{"formula": "low-density amorphous InGaZnO4 (5.53 g/cm³)", "case": "In atom (bonded to 6 O at 2.09 to 2.43 Å), melt-quench model no. 4, without defects", "xc": "r²SCAN", "remark": "such values missed their lab check, which had only other elements; a learned potential made the glass", "quadrupole coupling constant C_Q of ¹¹⁵In [MHz]": 223, "electric-field-gradient (EFG) asymmetry η": 0.69}
{"formula": "Ru(0001)-(2×2) with 0.25 ML of O in hcp sites", "case": "surface Ru atom (bonded to 9 Ru, and to O of the adsorbate; 1.2 Å below the adsorbate-free surface's top heavy atom) beside intact adsorbed O2, at a coverage of 0.99/nm²", "xc": "PBEsol ΔSCF on r²SCAN+rVV10 geometries", "remark": "at best metastable, as a reacted form is lower", "Ru 3d5/2 binding energy (referenced to the Fermi level, calibrated to one measured line) [eV]": 279.83, "Ru 3d5/2 binding energy shift relative to the substrate peak [eV]": -0.17}
{"formula": "amorphous ternary oxide containing indium and gallium in a mole ratio of 1 to 1", "case": "O atom (bonded to 1 In and 2 Ga; to 1 In and 3 Ga without the defect; 2.75 Å from the defect) at an O vacancy holding one H (charge -1; as H on metal; the missing O was bonded to 3 In and 1 Ga; nearest metals In at 2.0 Å, Ga at 2.1 Å, In at 2.2 Å, In at 2.4 Å and Ga at 3.2 Å)", "xc": "r²SCAN", "remark": "not checked against measurements; a learned potential made the glass; it may ionize in a larger cell; metals trap two of the electrons, and in HSE06 such forms are almost never as stable as charge +1; without the cell's charged background, about 0.2 eV higher per unit of positive charge; with the core hole its sign may differ", "ΔEB(O 1s, initial state) with respect to the pristine-film O average [eV]": 0.41, "O 1s binding energy shift without final-state effects, relative to the same atom in the absence of the defect [eV]": -0.17}
{"formula": "β-Ga2O3", "sg": "C2/m", "case": "nitrogen-nitrogen pair (N_O–N_O), lowest-energy configuration for each charge state", "xc": "HSE06", "remark": "the pair may not be bound; not checked against measurements", "relaxation volume (charge state -2, electron reservoir at the VBM) [Å³]": 8.0, "V_rel (q = -2, EF = CBM) [Å³]": -6.9, "slope of defect formation energy vs. (001) biaxial tensile strain, charge state -2, Fermi level at VBM [meV/%]": -136, "strain sensitivity of the charged-state formation energy at the VBM, q = -2, uniaxial tensile stress along [100], signed per unit tensile strain [meV/%]": -53}